amorphous In-Zn-O with In:Zn = 1:2, Zn atom (bonded to 4 O; 2.69 Å from the defect) at an O vacancy with one H 2.5 Å away (charge -1; as H on metal; the missing O was bonded to 1 In and 3 Zn; the metals nearest to the vacant site are In at 1.6 Å, Zn at 1.8 Å, Zn at 1.8 Å, Zn at 2.1 Å and In at 3.4 Å) by DFT-r2SCAN (remark: not checked against measurements; a learned potential made the glass; it may ionize in a larger cell; metals trap two of the electrons, and in HSE06 such forms are almost never as stable as charge +1; without the cell's charged background, about 0.2 eV higher per unit of positive charge; with the core hole its sign may differ) => Zn 1s binding energy shift in the initial-state approximation, relative to the Zn mean in the pristine film -0.16 eV, change in the atom's initial-state Zn 1s binding energy on introducing the defect -0.12 eV